DFT results

| compound | space group | method | V/N [Å^3/atom] |
|---|---|---|---|
| CuIrZn4 | P4/mmm, No. 123 | r²SCAN+rVV10 | 16.0 |